First-principles data

Compound; Space group; System; Method; Bulk modulus [GPa]
HfZr2PtAu2Al3; Amm2, orthorhombic; -; SevenNet-0 (machine-learned potential); 131
FePd4Ni4; C2/m, monoclinic; -; EAM (force field); 156
V3Co2Ga3; P-62m, hexagonal; -; PET-OMat-S (machine-learned potential); 163
SeO2; Fm-3m; -; r²SCAN+D3(BJ); 190
Ca3SeTe2; P-3m1, trigonal; -; PBEsol; 44
ordered Ba0.25Ca0.75Se; Cmmm, orthorhombic; -; HSE06; 47
Cd5HgSSe5; P3m1; -; Stillinger-Weber (force field); 55
LaNiCuSi2; P4/nmm, tetragonal; -; SevenNet-0 (machine-learned potential); 114
Cs2LaRuO6; Fm-3m, cubic; -; PBEsol; 113
CaK2I4; C2/m, monoclinic; lattice parameters set to CaTl2I4 values; r2SCAN; 12
BaSrGe4; P2/m; -; SevenNet-0 (machine-learned potential); 41
Rb2Li2ZrSe4; C222; -; PBEsol; 17
Zr2PtNiSi2; R3m; -; PBEsol; 162
TaW2; Fd-3m, cubic; -; HSE06; 279
W2MoSe3STe2; P1; P1 order with 46% unlike pairs; PET-OMat-S+D3(BJ) (machine-learned potential); 56
CuInSnSe4; Imma, orthorhombic; -; PET-OMat-S (machine-learned potential); 56